Calculated properties

[HSE06-D3(BJ)//r²SCAN+rVV10 with a CCSD(T) cluster correction] (101) surface of α-cristobalite SiO₂ with a single-silanol density of 4.9 nm⁻², etch step (*NH)SiF2(CH3) + H2O(g) → *NH2 + SiF2(CH3)(OH)(g) (H2O breaking the last Si-N back bond), cell area 1.63 nm² (remark: not checked against measurements): adsorption energy before reaction (negative if bound) = -0.64 eV, reaction energy (from the separated reactants to the separated products) = -0.18 eV, reaction energy (from the separated reactants to the adsorbed products, before desorption) = -0.62 eV, desorption energy of the gaseous product = 0.44 eV